Calculated properties

compound; case; theory; remark; result
Si(111), with one H on each top Si atom; etch step (*Si)3Si(NH2) + HCl(g) → (*Si)2SiCl(NH2) + *SiH (HCl breaking the Si-Si back bond), 1.15 nm² cell; HSE06-D3(BJ)//r2SCAN+rVV10 with a CCSD(T) cluster correction; "r2SCAN+rVV10 missed its lab check on barriers; a lower path may exist"; "forward barrier from the adsorbed state 1.84 eV; TS energy relative to isolated reactants 1.60 eV; energy barrier for the reverse reaction 1.52 eV"
a-SiO2 with an OH site density of 4.1 sites/nm²; reaction O-H* + SiH4 → O-SiH3* + H2, in-plane cell area 1.45 nm²; optB88-vdW//r2SCAN+rVV10; "r2SCAN+rVV10 missed its lab check on barriers; one patch of a glass that a learned potential made; the slab has a lower form"; "activation energy Ea referenced to the adsorbed state 1.55 eV; ETS relative to the separated reactants 1.12 eV"
otherwise H-covered Si(001)-2×1; "reaction PH3(g) → PH2* + H* (dissociative adsorption; PH2 goes to the Si atom and H to the Ge atom) at the two atoms of one dimer (bare Si and bare Ge), 2.36 nm² cell"; RPBE//r2SCAN+rVV10; r2SCAN+rVV10 missed its lab check on barriers; "Ea (relative to the adsorbed state) 0.72 eV; ETS relative to separated reactants 0.08 eV; activation energy for the back reaction 1.53 eV"